Simulation summary

PBEsol gives the (100) surface plane of copper indium aluminum telluride (Cu<sub>2</sub>InAlTe<sub>4</sub>) (space group I-4, #82) (6.1 Å film) a valence band maximum below the vacuum level of 4.81 eV.

r²SCAN predicts that mercury substituting for indium in intermetallic Cu<sub>3</sub>In (space group P6<sub>3</sub>/mmc, #194) (1 in 6) has a mean density of states in a window of roughly ±0.4 eV centred on E<sub>F</sub> of 0.307 states/eV per atom.